With r2SCAN+rVV10 with HSE06 band edges, we obtain for Zr_Ga in cubic gallium antimonide (at the chemical-potential limit giving the lowest formation energy, Δμ(Zr) = -1.74 eV, Δμ(Ga) = -0.29 eV (elemental references)) (remark: an unsure finite-size correction; the defect may not keep this charge in a larger cell; not checked against measurements) a defect formation energy ΔHD,q (q = -2, EF = EV) of 4.71 eV.
Calculations on P_Zr in polar orthorhombic zirconia (at the chemical-potential limit giving the lowest formation energy, Δμ(P) = 0 eV, Δμ(Zr) = -4.09 eV (elemental references)) with r2SCAN with HSE06 band edges (remark: not checked against measurements) yield a defect formation energy ΔHD,q (q = +1, EF = EV) of -0.44 eV, a defect formation energy ΔHD,q (q = 0, EF = EV) of 3.31 eV, a defect formation energy ΔHD,q (q = -1, EF = EV) of 6.28 eV and a formation energy for EF in the middle of the band gap of 2.31 eV.
Calculations on S on O's site in Pb2ZrTiO6 [R3m] (on the 9b site with 1 Ti + 1 Zr neighbours at a mean 2.05 Å, in the growth that favours it most, with chemical potentials relative to the elements of -0.92 eV for S and -2.09 eV for O) with r2SCAN with HSE06 band edges (remark: not checked against measurements) yield a defect formation energy ΔHD,q (q = +5, EF = EV) of -3.77 eV, a defect formation energy ΔHD,q (q = +4, EF = EV) of -1.88 eV, a defect formation energy ΔHD,q (q = +3, EF = EV) of -0.55 eV, a defect formation energy ΔHD,q (q = +2, EF = EV) of 0.21 eV, a defect formation energy ΔHD,q (q = +1, EF = EV) of 1.51 eV and a defect formation energy ΔHD,q (q = 0, EF = EV) of 2.30 eV.
With r2SCAN with HSE06 band edges, we obtain for B on Ti's site in tetragonal BaTiO3 [P4mm] (in the growth that favours it most, with chemical potentials relative to the elements of -5.17 eV for B and -8.24 eV for Ti) (remark: the perfect host is probably unstable at 0 K; not checked against measurements) a defect formation energy ΔHD,q (q = +3, EF = EV) of 0.48 eV, a defect formation energy ΔHD,q (q = +2, EF = EV) of 0.89 eV, a defect formation energy ΔHD,q (q = -1, EF = EV) of 3.21 eV and a formation energy for EF in the middle of the band gap of 1.56 eV.
Calculations on Si_i in CdI2-type hafnium disulfide (dopant-favourable growth limit, μ_Si − μ_Si(elemental) = 0 eV) with r2SCAN+rVV10 with HSE06 band edges (remark: a lower state may be missing; the guest may have taken a host atom's site; not checked against measurements) yield a defect formation energy ΔHD,q (q = +2, EF = EV) of -1.32 eV and a formation energy for EF in the middle of the band gap of 0.54 eV.
With r2SCAN+rVV10 with HSE06 band edges, we obtain for N_Te in zinc telluride (ZnTe) [F-43m] (at the chemical-potential limit giving the lowest formation energy, Δμ(N) = -1.03 eV, Δμ(Te) = -1.07 eV (elemental references)) (remark: not checked against measurements) a defect formation energy ΔHD,q (q = -1, EF = EV) of 2.85 eV, a defect formation energy ΔHD,q (q = -2, EF = EV) of 5.44 eV and a formation energy for EF in the middle of the band gap of 1.68 eV.
Calculations on Al_Mg in magnesium oxide (MgO) [Fm-3m] (at the chemical-potential limit giving the lowest formation energy, Δμ(Al) = 0 eV, Δμ(Mg) = -0.34 eV (elemental references)) with r2SCAN with HSE06 band edges + a hydrogenic model with r2SCAN's band mass (remark: not checked against measurements) yield a defect formation energy ΔHD,q (q = 0, EF = EV) of 2.45 eV.
With r2SCAN with HSE06 band edges, we obtain for Si on N's site in wurtzite AlN [P63mc] (in the growth that favours it most, with chemical potentials relative to the elements of 0 eV for Si and -3.26 eV for N) (remark: not checked against measurements) a defect formation energy ΔHD,q (q = +2, EF = EV) of 1.86 eV, a defect formation energy ΔHD,q (q = +1, EF = EV) of 3.61 eV and a defect formation energy ΔHD,q (q = -1, EF = EV) of 9.06 eV.
Calculations on W_i in 4H-silicon carbide (dopant-favourable growth limit, μ_W − μ_W(elemental) = -0.15 eV) with r2SCAN with HSE06 band edges (remark: a lower state may be missing; the defect may not keep this charge in a larger cell; an unsure finite-size correction; not checked against measurements) yield a defect formation energy ΔHD,q (q = +5, EF = EV) of 6.76 eV.
Calculations on Si_S in rhombohedral molybdenum disulfide (3a site, 3-fold coordinated by Mo, average neighbour distance 2.40 Å, at the chemical potentials giving the lowest formation energy, μ_Si = -0.59 eV and μ_S = -1.33 eV referenced to the elements) with r2SCAN+rVV10 with HSE06 band edges (remark: a lower state may be missing; not checked against measurements) yield a defect formation energy ΔHD,q (q = -1, EF = EV) of 3.06 eV, a defect formation energy ΔHD,q (q = -2, EF = EV) of 4.17 eV and a formation energy for EF in the middle of the band gap of 2.35 eV.
Calculations on Sb_Cu in cuprite (cuprous oxide) (atoms exchanged with reservoirs of the pure elements) with HSE (remark: not checked against measurements) yield a defect formation energy ΔHD,q (q = -2, EF = EV) of 5.50 eV.
With r2SCAN with HSE06 band edges, we obtain for Pb_Zn in indium gallium zinc oxide (ZnInGaO4) [R3m] (at the chemical-potential limit giving the lowest formation energy, Δμ(Pb) = 0 eV, Δμ(Zn) = -0.79 eV (elemental references)) (remark: not checked against measurements) a defect formation energy ΔHD,q (q = +2, EF = EV) of -2.58 eV, a defect formation energy ΔHD,q (q = +1, EF = EV) of -0.67 eV, a defect formation energy ΔHD,q (q = 0, EF = EV) of 1.53 eV and a formation energy for EF in the middle of the band gap of 0.45 eV.
With r2SCAN+rVV10 with HSE06 band edges + a hydrogenic model with r2SCAN's band mass, we obtain for Se on As's site in zinc-blende InAs [F-43m] (in the growth that favours it most, with chemical potentials relative to the elements of -1.31 eV for Se and -0.72 eV for As) (remark: not checked against measurements) a defect formation energy ΔHD,q (q = 0, EF = EV) of -0.09 eV.
Calculations on Ba on W's site in 2H-WSe2 [P63/mmc] (in the growth that favours it most, with chemical potentials relative to the elements of -4.64 eV for Ba and -1.56 eV for W) with r2SCAN+rVV10 with HSE06 band edges (remark: not checked against measurements) yield a defect formation energy ΔHD,q (q = +1, EF = EV) of 7.78 eV, a defect formation energy ΔHD,q (q = -1, EF = EV) of 8.29 eV, a defect formation energy ΔHD,q (q = -2, EF = EV) of 9.30 eV, a defect formation energy ΔHD,q (q = -3, EF = EV) of 10.81 eV, a defect formation energy ΔHD,q (q = -4, EF = EV) of 12.61 eV and a formation energy for EF in the middle of the band gap of 7.54 eV.
With r2SCAN with HSE06 band edges, we obtain for Sb_Li in ferroelectric lithium tantalate [R3c] (at the chemical-potential limit giving the lowest formation energy, Δμ(Sb) = 0 eV, Δμ(Li) = -2.64 eV (elemental references)) (remark: not checked against measurements) a defect formation energy ΔHD,q (q = +3, EF = EV) of -7.67 eV and a defect formation energy ΔHD,q (q = +2, EF = EV) of -4.86 eV.
Calculations on interstitial C in zinc-blende AlP [F-43m] (in the growth that favours it most, with chemical potentials relative to the elements of 0 eV for C) with r2SCAN with HSE06 band edges (remark: a lower state may be missing; not checked against measurements) yield a defect formation energy ΔHD,q (q = +2, EF = EV) of 3.19 eV, a defect formation energy ΔHD,q (q = +1, EF = EV) of 3.42 eV, a defect formation energy ΔHD,q (q = 0, EF = EV) of 4.32 eV, a defect formation energy ΔHD,q (q = -1, EF = EV) of 6.25 eV, a defect formation energy ΔHD,q (q = -2, EF = EV) of 8.49 eV and a formation energy for EF in the middle of the band gap of 4.32 eV.
With r2SCAN with HSE06 band edges, we obtain for Be_Pb in lead zirconate (PbZrO3) [Pbam] (on the 4g site with 4 O neighbours at a mean 2.50 Å, in the growth that favours it most, with chemical potentials relative to the elements of -4.85 eV for Be and -1.39 eV for Pb) (remark: a lower state may be missing; not checked against measurements) a defect formation energy ΔHD,q (q = 0, EF = EV) of 1.49 eV, a defect formation energy ΔHD,q (q = -1, EF = EV) of 5.63 eV, a defect formation energy ΔHD,q (q = -2, EF = EV) of 8.91 eV and a formation energy for EF in the middle of the band gap of 1.49 eV.
Calculations on Rh on B's site in h-BN [P63/mmc] (with the pure elements as reservoirs) with HSE (remark: a hybrid suits this metal reservoir poorly; not checked against measurements) yield a defect formation energy ΔHD,q (q = -3, EF = EV) of 21.02 eV.
Calculations on Cl_i in alpha-gallium oxide [R-3c] (dopant-favourable growth limit, μ_Cl − μ_Cl(elemental) = -1.2 eV) with r2SCAN with HSE06 band edges (remark: a lower state may be missing; not checked against measurements) yield a defect formation energy ΔHD,q (q = +2, EF = EV) of 3.84 eV, a defect formation energy ΔHD,q (q = +1, EF = EV) of 5.06 eV, a defect formation energy ΔHD,q (q = 0, EF = EV) of 8.47 eV and a formation energy for EF in the middle of the band gap of 7.38 eV.
Calculations on Ru_As in α-arsenic telluride (4i Wyckoff site, 6 Te neighbours, mean distance 2.87 Å, most favourable growth conditions, Δμ_Ru = -1.46 eV and Δμ_As = -0.02 eV relative to the elemental phases) with r2SCAN+rVV10 with HSE06 band edges (remark: not checked against measurements) yield a defect formation energy ΔHD,q (q = 0, EF = EV) of 1.12 eV and a defect formation energy ΔHD,q (q = -1, EF = EV) of 1.47 eV.
Calculations on Hf_Ge in rhombohedral germanium telluride (at the chemical-potential limit giving the lowest formation energy, Δμ(Hf) = -2.86 eV, Δμ(Ge) = 0 eV (elemental references)) with r2SCAN+rVV10 with HSE06 band edges + a hydrogenic model with r2SCAN's band mass (remark: not checked against measurements) yield a defect formation energy ΔHD,q (q = +1, EF = EV) of 1.86 eV and a defect formation energy ΔHD,q (q = 0, EF = EV) of 2.58 eV.
With r2SCAN with HSE06 band edges, we obtain for interstitial K in wurtzite ZnO [P63mc] (in the growth that favours it most, with chemical potentials relative to the elements of -0.62 eV for K) (remark: a lower state may be missing; not checked against measurements) a defect formation energy ΔHD,q (q = +1, EF = EV) of 1.18 eV and a formation energy for EF in the middle of the band gap of 2.45 eV.
Calculations on Si_F in α-aluminum fluoride (at the chemical-potential limit giving the lowest formation energy, Δμ(Si) = 0 eV, Δμ(F) = -5.17 eV (elemental references)) with r2SCAN with HSE06 band edges (remark: not checked against measurements) yield a defect formation energy ΔHD,q (q = +1, EF = EV) of -0.84 eV, a defect formation energy ΔHD,q (q = 0, EF = EV) of 6.18 eV, a defect formation energy ΔHD,q (q = -1, EF = EV) of 14.60 eV, a defect formation energy ΔHD,q (q = -2, EF = EV) of 24.05 eV and a formation energy for EF in the middle of the band gap of 4.41 eV.
With r2SCAN with HSE06 band edges, we obtain for F_i in normal spinel magnesium aluminate (dopant-favourable growth limit, μ_F − μ_F(elemental) = -3.19 eV) (remark: a lower state may be missing; not checked against measurements) a defect formation energy ΔHD,q (q = +1, EF = EV) of 1.63 eV, a defect formation energy ΔHD,q (q = 0, EF = EV) of 4.57 eV, a defect formation energy ΔHD,q (q = -1, EF = EV) of 7.05 eV and a formation energy for EF in the middle of the band gap of 3.46 eV.